Calculations on the complex formed by a H interstitial and W at the Hf position in monoclinic HfO₂ (space group P2₁/c) (net spin 2 μB at charge -1 and 1 μB at charge -2, in a metastable form at charge -1) with DD-r²SCAN (remark: such barriers missed their lab check, and real ones can be far lower) yield a classical barrier to electron trapping by the defect in charge state -1, from configuration-coordinate curves of 0.01 eV and a Marcus barrier for electron capture in charge state -1 of 0.03 eV.
Calculations on an ordered monolayer of the phosphonic acid C18H39O3P (R-PO(OH)2 → RPO3* + H2, R = octadecyl) on bare Co(0001) (4.76 molecules per nm², 1 per cell) with rev-vdW-DF2 yield a gauche defect count of the molecular tails of 0 per cell, a number of adsorbate–surface bonds averaged over the molecules of 6 per molecule and an avg. bond length, adsorbate O to substrate Co of 2.10 Å.
With RPBE, we obtain for the Σ11 (113)[1-10] symmetric tilt grain boundary in fluorite NiSi2 (pulled along its normal at 0 K with the lateral lattice held, 42-site bicrystal 3.8 Å across at its narrowest with boundaries 12 Å apart, 450 eV cutoff) (remark: not checked against measurements; a rearranged structure's, as it gave way in part first, so it may depend much on the loading steps; usually a few % past an instability) a theoretical tensile strength (peak normal stress) of 16.2 GPa.
With r²SCAN on HSE06 geometries, we obtain for a Mg interstitial in Si (charge +1, spin 1/2, about Td symmetry, nucleus: Si with 4 Si at 2.36 to 2.43 Å and 1 Mg at 2.78 Å, 2.78 Å from the atom with the most spin, mean of 6 alike) (remark: probably depends on the cell's size; sensitive to the k-mesh; rough, as it's sensitive to the k-mesh; the isotropic part lacks core polarization) a Si-29 contact hyperfine constant of -12.2 MHz and a ²⁹Si anisotropic hyperfine parameter b (with A∥ = a + 2b) of 0.40 MHz.
Calculations on the reaction O-H* + O-AlBr2* → (O)2AlBr* + HBr (later ligand exchange; following O-H* + AlBr3 → O-AlBr2* + HBr; the grafted Al is bonded to one O and one OH of the surface) on amorphous SiO₂ surface with an OH density of 4.1 nm⁻² (1.45 nm² cell) with HSE06-D3(BJ)//r²SCAN+rVV10 (remark: r2SCAN+rVV10 missed its lab check on barriers; one patch of a glass that a learned potential made; other bonds change too) yield an Eb,rev referenced to the adsorbed products of 0.40 eV and an overall energy barrier including desorption (largest rise from any state to a later one) of 1.88 eV.
With r²SCAN+rVV10//rev-vdW-DF2, we obtain for Si₂H₆ on silicon-terminated CoSi₂(111) with a pre-existing N,N′-diisopropylacetamidinate (iPr-amd) coverage of 1.3 per nm² (1.49 nm² cell, iPr-amd: N,N'-diisopropylacetamidinate) (remark: the same calculation in rev-vdW-DF2 missed its lab check on clean surfaces) an adsorbate binding energy (negative = attractive) of -0.31 eV.
Calculations on Pd on Zr's site in monoclinic ZrO2 (space group P21/c) (charge -3, spin 1/2, about C1 symmetry, nucleus: O with 3 Zr at 2.06 to 2.20 Å and 1 Pd at 2.12 Å, 2.12 Å from the atom with the most spin) with r²SCAN on HSE06 geometries (remark: in a test radical the isotropic part was over 25% off the all-electron value) yield a ¹⁷O isotropic hyperfine coupling constant of -36.2 MHz and an A_dip(¹⁷O) (A∥ = A_iso + 2A_dip) of -6.38 MHz.
With HSE06, we obtain for Cd at the Ga position in monoclinic Ga₂O₃ (charge +1, spin 1, on the Ga site with 6 O at a mean 2.00 Å, about Cs symmetry, nucleus: O with 2 Ga at 1.88 to 2.01 Å and 1 Cd at 2.17 Å, with the most spin, mean of 2 alike) a site-projected net spin of p character (PAW sphere) of 0.426 electrons.
With r²SCAN+rVV10, we obtain for a tetragonal P4mm PbZr₀.₅Ti₀.₅O₃(001) ferroelectric capacitor with Ni(001) electrodes under short-circuit boundary conditions (16 cation planes thick, ending in (Zr,Ti)O2 below and PbO above, ordered alloy, fcc Ni strained to fit the film, single domain, polarized away from the top interface, planes counted from the interface that the polarization points away from) (remark: not checked against measurements; an interface reacted) a N(EF) in cation plane 13 of 0.0072 per eV per cation, a N(EF) in cation plane 14 of 0.22 per eV per cation, a N(EF) in cation plane 15 of 0.028 per eV per cation and a N(EF) in cation plane 16 of 0.18 per eV per cation.
Calculations on the aqueous-phase reaction of HF, aided by H₃O⁺, with the silicon nitride model compound SiF₃-NHSi(NH₂)₃ to break the Si–N bond (3 further explicit waters, etchant at 1 mol/L, its parts already together, associative path) with ωB97M-V/SMD//B3LYP-D4 (remark: this method missed its lab check) yield a Gibbs free energy of the reactant complex relative to the separated reactants at 25 °C of -30.7 kJ/mol, a Gibbs activation energy ΔG‡ of TS1 measured from the separate reactants (2 H transfers with formation of the Si-F bond, 25 °C) of -16.6 kJ/mol, a Gibbs free energy of the first intermediate (adduct) relative to the separated reactants at 25 °C of -82.9 kJ/mol, a Gibbs free energy of the second transition state (H transfer) relative to the separated reactants at 25 °C of -40.3 kJ/mol, a free energy of intermediate 2 (an adduct) with respect to the isolated reactants at 25 °C of -64.1 kJ/mol and a free-energy change at 25 °C on going from the isolated reactants to the third transition state (formation of the Si-O bond) of -50.4 kJ/mol.
Calculations on an O atom (bonded to 3 In and 1 Zn; 3.68 Å from the defect) at interstitial H (charge +1; as a hydroxyl; nearest metals Zn at 2.3 Å, In at 2.4 Å, In at 2.6 Å, In at 2.7 Å and In at 3.5 Å) in amorphous In-Ga-Zn oxide (In:Ga:Zn = 3:2:1) with HSE06 on r²SCAN geometries (remark: such values missed their lab check; a learned potential made the glass) yield a ¹⁷O C_Q of 2.43 MHz.
With r²SCAN on an unrelaxed geometry taken from a crystal, we obtain for gaseous Os3(CO)10H2 (from the crystal with space group P-1, 2 formula units per primitive cell) a S = 1 − S = 0 energy difference of 199 kJ/mol and a S = 3 − S = 0 energy difference of 1000 kJ/mol.
Calculations on W migration by the vacancy mechanism in Ru2Al3 (space group I4/mmm) (on Al's site, paired with a vacancy of Al, rich limits set by the pure elements or spontaneous vacancies, ignoring other compounds) with r2SCAN (remark: this method missed its lab check; diffusion in real samples may be far faster) yield a Q with thermal equilibrium vacancies (Ru-rich limit) of 3.50 eV and a Q with thermal equilibrium vacancies (Al-rich limit) of 4.77 eV.
Calculations on the reaction H2O(g) → OH* + H* (dissociative adsorption; OH goes to the In atom and H to the Sb atom) at two bonded surface atoms (bare In and bare Sb) on clean InSb(110) surface (1.80 nm² cell) with ωB97M-V//r²SCAN+rVV10 (remark: r2SCAN+rVV10 missed its lab check on barriers) yield an activation energy with respect to the adsorbed reactant of 1.82 eV, a transition state energy with respect to the isolated reactants of 1.09 eV and a ΔE‡_rev of 0.70 eV.
Calculations on Si on Hf's site next to a vacancy of O in HfSiO4 (space group I41/amd) (charge +1, spin 1/2, about Cs symmetry, nucleus: Si with 5 O at 1.69 to 1.98 Å and 1 Si at 2.54 Å, part of the defect, 4.28 Å from the atom with the most spin) with PBEsol on HSE06 geometries (remark: this charge is never the stable one; the isotropic part lacks core polarization) yield a Si-29 contact hyperfine constant of -2.52 MHz and a ²⁹Si anisotropic hyperfine parameter b (with A∥ = a + 2b) of -0.57 MHz.
Calculations on a Zn atom (neighbours O at 1.89, 1.95 and 2.23 Å; nearest metal Zn at 2.74 Å; 4.93 Å from the defect) at an O vacancy holding one H (charge 0; as H on metal; the missing O was bonded to 1 In and 3 Zn; nearest metals Zn at 1.8 Å, Zn at 1.9 Å, In at 2.1 Å, Zn at 2.3 Å and Zn at 3.4 Å) in low-density amorphous InGaZnO₄ (4.75 g/cm³) with r2SCAN (remark: a learned potential made the glass; this form is never the stable one in HSE06) yield an atomic s spin population ρs in the PAW sphere of 0.038 electrons, a spin-up minus spin-down p occupancy of the atom's PAW sphere of 0.039 electrons and a d component of the site-projected spin magnetisation (PAW sphere) of 0.019 electrons.
Calculations on the band of the symmetric C-H stretch of CH3 bonded to three Mo (one mode per cell) at the reacting site after the step AlMe2(OiPr) → AlMe(OiPr)* + Me* on bare (110)-oriented Mo (1.1 nm² cell) with PBEsol (remark: not checked against measurements; the product may have lower forms) yield an infrared band strength per cell for out-of-plane polarisation of 0.6 km/mol.
With DD-PBE0, we obtain for F on O's site in amorphous In-Ga-Zn oxide (In:Ga:Zn = 2:1:2) (at an O site originally bonded to Ga at 1.94 Å, Zn at 1.98 Å, Zn at 1.99 Å, In at 2.22 Å) (remark: a learned potential made the glass; not checked against measurements; one site in one model) a Fermi level, counted upwards from the conduction band minimum, at which the ion takes two electrons and parts into a neutral O vacancy and a distant ion (charge +1) of 0.63 eV.
With rev-vdW-DF2, we obtain for Al(CH3)2Cl adsorbed on Al-terminated Al3Ta(110) precovered with 5.7 I per nm² (1.4 nm² cell) a shortest Cl-Al distance (adsorbate Cl, surface Al) of 2.40 Å, a d_max(Al-C) within the adsorbate of 1.96 Å and a d_Al–Cl of the adsorbed species of 2.33 Å.
Calculations on H interstitial in 1:1:1 (In:Ga:Mg) amorphous In-Ga-Mg oxide with HISS (remark: a learned potential made the glass; not checked against measurements) yield a standard deviation across sites of the minimum activation energy for a single proton jump to another O, in the +1 charge state of 0.32 eV.
With r²SCAN+rVV10, we obtain for the oxygen vacancy (V_O) close to the interface of ZnO(112̄0) with amorphous Al₂O₃ (5.5 Å into the ZnO from interface 1, total charge 0, reaction: the O vacancy + H2 → 2 H on its cations) (remark: one path at one site in one model; not checked against measurements) a forward barrier height of 0.45 eV, an energy of the transition state relative to the final state of 1.49 eV and a reaction energy of -1.04 eV.
Calculations on ScI/ScSi(010) (Sc/Si-terminated, axis convention c < a < b) with rev-vdW-DF2 yield a Bader charge on the adsorbate (net) of -0.08 e, a ΔWF on adsorption, 1.16 nm² per adsorbate of 0.49 eV and a harmonic ν_max of the adsorbate of 216 cm-1.
With r²SCAN+rVV10, we obtain for a shorted capacitor of wurtzite GaN (0001) between NbO2-ended SrNbO3(001) electrodes (8 cation planes thick, cubic perovskite SrNbO3 strained to fit the film, single domain, planes counted from the interface that the polarization points away from) (remark: not checked against measurements; an interface reacted) an out-of-plane component of the cation–anion relative polar displacement for cation layer 1 of 0.66 Å, an out-of-plane component of the cation–anion relative polar displacement for cation layer 2 of 0.63 Å, an out-of-plane component of the cation–anion relative polar displacement for cation layer 3 of 0.64 Å, an out-of-plane component of the cation–anion relative polar displacement for cation layer 4 of 0.64 Å, an out-of-plane component of the cation–anion relative polar displacement for cation layer 5 of 0.64 Å and an out-of-plane component of the cation–anion relative polar displacement for cation layer 6 of 0.64 Å.
Calculations on substitutional Ru on Si sites at the MoSi₂(110)/TiN(111) interface (tetragonal MoSi₂, Ti-terminated TiN) (one solute atom per 0.71 nm², matched at 4:9 surface cells, rotated by 0.1°, TiN strained by 0.9% and 0.6%) with PBEsol (remark: the same calculation in r2SCAN missed its lab check; an idealized interface, with no sites tried inside the TiN; the conductor would break within itself first) yield a Rice-Wang strengthening energy per solute atom (positive = strengthening, negative = embrittling), solute remaining on the TiN surface of 0.88 eV.
Calculations on the complex formed by Cl at the O position and Ca at the Al position in alpha-Al₂O₃ (space group R3̄c) (charge +1, spin 1/2, about C1 symmetry, nucleus: O with 4 Al at 1.87 to 2.22 Å and 1 O at 2.09 Å, with the most spin) with HSE06 yield a ¹⁷O principal hyperfine coupling constant (smallest in magnitude) of 21.5 MHz, a ¹⁷O principal hyperfine coupling constant (middle by magnitude) of 21.7 MHz, a ¹⁷O A-tensor eigenvalue of largest magnitude of -237 MHz and a core-polarization contribution to the ¹⁷O isotropic hyperfine coupling constant of 72.4 MHz.
Calculations on an O atom (bonded to H and C, and to La of the surface) of intact adsorbed acetic acid on bare hexagonal La2O3(0001) (coverage 0.83 per nm²) with r²SCAN ΔSCF on r²SCAN+rVV10 geometries (remark: its lab check passed, but had no case like this; the substrate's O line converged slowly; at best metastable, as a reacted form is lower; a little less sure, as it converged slowly) yield an O 1s binding energy shift relative to the substrate peak of 3.81 eV and a final-state relaxation term in BE(O 1s) − BE(substrate O 1s) of 1.74 eV.
With r2SCAN, we obtain for zinc blende AlN with As on 8.33% of the anion sites (stress-free, Al48N44As4 cell) (remark: not checked against measurements) a ΔE relative to wurtzite of 44.8 meV per formula unit.
Calculations on an O atom (bonded to 3 Ga and 1 Zn; 3.45 Å from the defect) at an O vacancy with one H 2.4 Å away (charge -1; as H on metal; the missing O was bonded to 3 Ga; the metals nearest to the vacant site are Ga at 1.4 Å, Zn at 2.0 Å, Ga at 2.3 Å, Zn at 3.0 Å and Ga at 3.2 Å) in amorphous InGaZnO_x (In/Ga/Zn molar ratio 1/2/1) with r2SCAN (remark: such values missed their lab check; a learned potential made the glass; metals trap two of the electrons, and in HSE06 such forms are almost never as stable as charge +1; the sign means little, as η is near 1) yield a ¹⁷O C_Q of -2.26 MHz and an asymmetry parameter of the nuclear quadrupole interaction of 0.90.
With r²SCAN+rVV10, we obtain for the reaction Se-Se + H2 → Se-H + H-Se of one molecule with one Se-Se bond in amorphous phase of GeSe₂ (at one 2.35 Å bond picked as typical, with the attacked Se bonded to 1 Se and 1 Ge, and the leaving Se to 1 Se and 1 Ge at an angle of 94° to the bond) (remark: a learned potential made the glass; other bonds change too) a transition-state ΔZPE with respect to the free molecule and the bare glass of 0.08 eV.
With r²SCAN on HSE06 geometries, we obtain for the complex formed by Y at the Al position and Mg at the Al position in AlN (charge 0, spin 1/2, about Cs symmetry, nucleus: N with 2 Al at 1.87 to 1.88 Å, 1 Mg at 2.12 Å and 1 Y at 2.17 Å, with the most spin) (remark: in a test radical the isotropic part was over 25% off the all-electron value) an isotropic part of the nitrogen-14 hyperfine tensor of 39.0 MHz and a ¹⁴N anisotropic hyperfine constant b (A∥ = a + 2b) of 30.4 MHz.
Calculations on the antipolar Pbca phase of Hf₀.₅Zr₀.₅O₂ (clamped to the polar phase's (101) plane at -3% biaxial strain, in its own lowest orientation, one quasi-random Hf16Zr16O64 cell) with HSE06 on r²SCAN+rVV10 geometries (remark: not checked against measurements) yield a calculated bandgap of 5.69 eV.
Calculations on Y at the Ge position in α-quartz GeO₂ (charge 0, spin 1/2, about C1 symmetry, nucleus: Ge with 4 O at 1.74 Å, 3.69 Å from the atom with the most spin) with HSE06 (remark: a lower, rearranged state exists) yield a N↑ − N↓ in the atom's Voronoi cell of 0.000 electrons.